DFT results

Crystal & Symmetry & System & Theory & Remark & Result \\
\hline
In1 Na1 S2 & R$\bar{3}$m & - & DFT (r2SCAN) & - & maximum phonon frequency 316 cm^-1; maximum longitudinal phonon frequency at the Gamma point 316 cm^-1; centroid of the phonon DOS 179 cm^-1; Debye characteristic temperature from the first moment of the phonon spectrum 343 K; largest gap in the phonon spectrum 0 cm^-1; zero-point energy (ZPE) 33.2 meV/atom \\
ordered Mg$_{0.5}$Hg$_{0.25}$Zn$_{0.25}$S & I$\bar{4}$2m & positive charge carriers (holes) & r²SCAN + SOC & - & maximum PF/τ at 300 K 21 ×10¹⁰ W/(m K² s); maximum PF/τ at 600 K 55 ×10¹⁰ W/(m K² s); maximum PF/τ at 900 K 77 ×10¹⁰ W/(m K² s) \\
SrCa3Ge2 & Pmc21 & - & DFT (r2SCAN) & - & static dielectric constant 25 \\
Ba3VO5 & I4/mcm & - & r²SCAN+U & - & nearest-neighbour bond length d(V–O) 1.79 Å; nearest-neighbour bond length d(Ba–O) 2.65 Å \\
YMg2Ni9 & R-3m & - & DFT (r2SCAN) & - & Δa/a (%) per 1% ΔV/V 0.34; axial strain ε$_{c}$ (%) at a volume strain of 1% 0.31 \\
In2 Mn1 O6 Sn1 & R3 & - & r²SCAN+U & - & u$_{rms}$ of Mn along c at 298 K 0.085 Å; √⟨u_⊥c²⟩ of Mn at 298 K 0.074 Å; u$_{rms}$ of In along c at 298 K 0.070 Å; √⟨u_⊥c²⟩ of In at 298 K 0.063 Å; u$_{rms}$ of Sn along c at 298 K 0.064 Å; √⟨u_⊥c²⟩ of Sn at 298 K 0.058 Å \\
Br6 Te1 Tl2 & P4/mnc & positive charge carriers (holes) & HSE06 + SOC & - & Seebeck coefficient (1e+18 cm⁻³ doping, 600 K) 768 μV K⁻¹; Seebeck coefficient (1e+19 cm⁻³ doping, 600 K) 569 μV K⁻¹; Seebeck coefficient (1e+20 cm⁻³ doping, 600 K) 371 μV K⁻¹; Seebeck coefficient (1e+21 cm⁻³ doping, 600 K) 168 μV K⁻¹ \\
silver indium telluride (AgInTe$_{2}$) & I$\bar{4}$2d & - & HSE06 + SOC & - & Seebeck tensor component S$_{aa}$ at 600 K without doping -447 μV K⁻¹; Seebeck tensor component S$_{aa}$ at 900 K without doping -289 μV K⁻¹; undoped c-axis Seebeck coefficient at 600 K -438 μV K⁻¹; undoped c-axis Seebeck coefficient at 900 K -285 μV K⁻¹ \\
AlCmO$_{3}$ & R$\bar{3}$c & calculated at 300 K & DFT (r2SCAN) & - & cubic force at classical thermal amplitudes (% of harmonic) 11; percentage of the inverse lifetime of heat-carrying phonons due to four-phonon collisions 18; percentage of κ$_{lat}$ carried by phonon coherences 8 \\
double perovskite Y$_{2}$CoMnO$_{6}$ & - & - & hybrid DFT (HSE06) & - & clamped-ion dielectric permittivity ε(∞) 5.41; index of refraction 2.33; n$_{max}$ − n$_{min}$ 0.061; reflectance in the transparent region below the gap 0.159; clamped-ion polarisability 15.6 Å³ per formula unit \\
Ba2 In1 Sb1 Se5 & Cmc2$_{1}$ & - & r²SCAN+rVV10 & - & calculated lowest direct energy gap with spin–orbit effects 1.57 eV \\
La3SbO3 & C2/m & holes & r²SCAN + SOC & The undoped crystal's own electrons and holes change the coefficient by 10 μV/K or more up to 10¹⁸ per cm³ at 900 K, and the second set's often at heavier doping and lower temperature too. Those values hang on the gap, and on giving electrons and holes the same relaxation time. r2SCAN usually makes a gap too narrow. HSE06 gives these bands a gap of 1.26 eV & Seebeck coefficient (1e+18 cm⁻³ doping, 600 K) 644 μV K⁻¹; Seebeck coefficient (1e+19 cm⁻³ doping, 600 K) 446 μV K⁻¹; Seebeck coefficient (1e+20 cm⁻³ doping, 600 K) 253 μV K⁻¹; Seebeck coefficient (1e+21 cm⁻³ doping, 600 K) 69 μV K⁻¹ \\